crystal	space group	theory	remark	ΔHf [eV per atom]	lab value
MgBeSnPbAs4	I-4	mBEEF	-	-0.24	-
orthorhombic B₂NP	Pmn2₁, no. 31	r2SCAN+D3(BJ)-ATM	-	-0.38	-
rhombohedral Ga₄Al₂N₃AsP₂	R3, no. 146	PET-OMat-S (machine-learned potential)	-	-0.36	-
rhombohedral FrLuSe₂	R-3m, no. 166	r2SCAN+rVV10	-	-1.93	-
orthorhombic Mg₅Sb	Cmmm, no. 65	GGA-PBEsol	-	-0.11	-
Ti3Rh2Pd	P4/mmm	MACE-MPA-0 (machine-learned potential)	-	-0.68	-
Cs2WBr6	Fm-3m	r2SCAN+rVV10	doubtful: it includes the strain energy of another functional's geometry	-1.43	formation enthalpy -1132 kJ/mol, or -1.304 eV/atom (single crystal, 298 K)
trigonal Ti₁₀Ga₆C	P-31m, no. 162	AM05	-	-0.57	-
orthorhombic AgCrSnSe₄	Imma, no. 74	GAM	-	-0.25	-
orthorhombic CuGa₂PSeS	C222₁, no. 20	GGA-PBEsol	-	-0.48	-
rhombohedral YScAl₂N₄	R3m, no. 160	GGA-PBEsol	-	-1.47	-
monoclinic HgZn₂Se₃	Cc, no. 9	PET-OMat-S (machine-learned potential)	-	-0.53	-
orthorhombic GeSeTe	I2₁2₁2₁, no. 24	optB86b-vdW	doubtful: it includes the strain energy of another functional's geometry	-0.09	-
triclinic Au₂C₃Se₃	P-1, no. 2	PBEsol+D3(BJ)	doubtful: it includes the strain energy of another functional's geometry	0.46	-
monoclinic CsTlI₄	P2₁/c, no. 14	DFT-LDA	-	-1.06	-
orthorhombic Y₂CuGe₆	Amm2, no. 38	BEEF-vdW	doubtful: it includes the strain energy of another functional's geometry	-0.36	-
MoRh4	I4/m	SevenNet-l3i5 (machine-learned potential)	-	-0.15	-
monoclinic TiSn₂S₂Te₄	C2/m, no. 12	rev-vdW-DF2	-	-0.40	-
RhIr2Te6	C2/m	HSE	doubtful: it includes the strain energy of another functional's geometry	-0.49	-
ZrPt4HgAu3	Fmm2	r2SCAN-L	doubtful: it includes the strain energy of another functional's geometry	-0.25	-
tetragonal Mo₁₀B₄AsP	I422, no. 97	PET-OMat-S (machine-learned potential)	-	-0.35	-
MgZnPt6	Fm-3m	DFT-LDA	-	-0.46	-
tetragonal Ir₄Al	I4/m, no. 87	optPBE-vdW	-	-0.30	-
orthorhombic HfTi₃Ta₄Si₄	Amm2, no. 38	PET-OMAD-S (machine-learned potential)	-	-0.60	-